Q: What does PW6B95-D3(BJ)//ωB97X-D3(BJ) give for the gas-phase ligand exchange Ru(EtCp)2 + AlCl3 → Ru(EtCp)Cl + Al(EtCp)Cl2 (remark: not checked against measurements)?
A: The ΔH_rxn at 298 K is 226.9 kJ mol⁻¹.

Task: estimate the PW6B95-D3(BJ)//ωB97X-D3(BJ) result for the insertion reaction MoO2Br2 + SiH2 → MoO2(SiH2Br)Br in the gas phase (remark: the same calculation in ωB97M-V missed its lab check on transition metals' reaction enthalpies; a species has a lower, rearranged form).
Answer: ΔH_rxn at 298 K -202.5 kJ mol⁻¹

Task: estimate the ωB97M-V//PBE0-D3(BJ) result for the gas-phase reaction AsH2(NHtBu) → AsH + tBuNH2 (remark: not checked against measurements).
Answer: enthalpy of reaction at 298 K 115.4 kJ mol⁻¹, free energy change ΔG for the reaction at 298 K, 1 bar 70 kJ mol⁻¹, free energy change ΔG for the reaction at 500 K, 1 bar 39 kJ mol⁻¹ and free energy change ΔG for the reaction at 700 K, 1 bar 9 kJ mol⁻¹

Task: estimate the CCSD(T)//ωB97X-D3(BJ) result for the gas-phase ligand exchange GeCl4 + AlH(CH3)2 → GeHCl3 + Al(CH3)2Cl (remark: not checked against measurements).
Answer: ΔH_rxn at 298 K -114.8 kJ mol⁻¹

Task: estimate the ωB97M(2)//PBE0-D3(BJ) result for the gas-phase reaction Rh(EtCp)(chd) + NH3 → Rh(NH2)(chd) + EtCpH (chd: 1,3-cyclohexadiene) (remark: not checked against measurements).
Answer: enthalpy of reaction at 298 K 227.9 kJ mol⁻¹

Q: What does CCSD(T)//PBE0-D3(BJ) give for the gas-phase reaction Ir(CH2CHCH2)(CO)3 → Ir(CO)3 + CH2CHCH2 (remark: not checked against measurements; the program warned about an electronic state)?
A: The enthalpy of reaction at 298 K is 276.8 kJ mol⁻¹.

Q: What does ωB97M(2)//PBE0-D3(BJ) give for the gas-phase reaction SiCl4 + HF → SiFCl3 + HCl?
A: The enthalpy of reaction at 298 K is -51.8 kJ mol⁻¹.

Q: What does r²SCAN-D4//ωB97X-D3(BJ) give for the gas-phase reaction Hf(CH3O)(MeCp)2(CH3) + Si(NH2)4 → Hf(MeCp)2(CH3)(NH2) + Si(NH2)3(OCH3) (second reactant: a molecular model of an amino group; surface modeled: silicon nitride) (remark: not checked against measurements)?
A: The ΔH_rxn at 298 K is 18.2 kJ mol⁻¹.

Task: estimate the rev-vdW-DF2//PBE0-D3(BJ) result for the gas-phase reaction CH3 → CH2 + H.
Answer: enthalpy of reaction at 298 K 464.7 kJ mol⁻¹

Q: What does ωB97M(2)//PBE0-D3(BJ) give for the gas-phase reaction Cu(iPr-amd)2 + H2O → Cu(OH)(iPr-amd) + HiPr-amd (iPr-amd: N,N'-diisopropylacetamidinato) (remark: not checked against measurements)?
A: The enthalpy of reaction at 298 K is 47.5 kJ mol⁻¹.

Task: estimate the CCSD(T)//ωB97X-D3(BJ) result for the gas-phase protolysis Al(CH3)3 + (CH3)3CNH2 → Al((CH3)3CNH)(CH3)2 + CH4.
Answer: ΔH_rxn at 298 K -101.6 kJ mol⁻¹

Q: What does ωB97M-V//PBE0-D3(BJ) give for the gas-phase reaction (CH3)2NNH2 → N(CH3)2 + NH2 (remark: not checked against measurements)?
A: The enthalpy of reaction at 298 K is 259.3 kJ mol⁻¹.

Task: estimate the ωB97M-V//PBE0-D3(BJ) result for the gas-phase reaction CH3C(CH3)NC(CH3)O → CH3C(CH3)NCO + CH3.
Answer: enthalpy of reaction at 298 K 312.9 kJ mol⁻¹

Task: estimate the PW6B95-D3(BJ)//ωB97X-D3(BJ) result for the gas-phase protolysis Mo(CH2CHCH2)Cp(CO)2 + HI → MoCpI(CO)2 + CH3CHCH2 (remark: the same calculation in ωB97M-V missed its lab check on transition metals' reaction enthalpies).
Answer: ΔH_rxn at 298 K -6.5 kJ mol⁻¹

Task: estimate the ωB97M-V//ωB97X-D3(BJ) result for GeCl4 + SiH3N(CH3)2 → GeCl3N(CH3)2 + SiH3Cl (gas-phase ligand exchange) (remark: not checked against measurements).
Answer: ΔH_rxn at 298 K -11.5 kJ mol⁻¹, reaction Gibbs free energy (T = 100 °C, p = 1 bar) -11.6 kJ mol⁻¹, reaction Gibbs free energy (T = 200 °C, p = 1 bar) -11.1 kJ mol⁻¹, reaction Gibbs free energy (T = 300 °C, p = 1 bar) -10.7 kJ mol⁻¹ and reaction Gibbs free energy (T = 400 °C, p = 1 bar) -10.1 kJ mol⁻¹

Task: estimate the PBE0-D3(BJ) result for the gas-phase reaction RhBr3 + SiH4 → RhHBr2 + SiH3Br (remark: not checked against measurements; a ground state's spin is unsure).
Answer: enthalpy of reaction at 298 K -53.9 kJ mol⁻¹ and reaction entropy at a temperature of 298 K and a pressure of 1 bar 25 J/(mol K)